crystal	system	method	remark	log10 of the uptake rate ratio of Ru(0001) to SiOCH at 250 °C	log10 of the uptake rate ratio of Ru(0001) to SiOCH at 350 °C
bare Ru(0001) versus methylated amorphous SiO2 (a model of SiOCH), with 2.8 Si-CH3 and 1.4 OH per nm²	initial uptake of bis(ethylcyclopentadienyl)ruthenium after the inhibitor acetylacetone (enol) (100 Pa; a full layer wherever it stays), precursor at 10 Pa	transition-state theory on r2SCAN+rVV10 (no better than guessing on published processes)	this method missed its lab check on sticking probabilities; first steps on ideal surfaces, not a film's selectivity; one patch of a glass that a learned potential made; the slab may have a lower form; this approach missed its lab check on selectivity; uptake on Ru(0001) is rough; uptake on SiOCH may be too high	15.0	11.7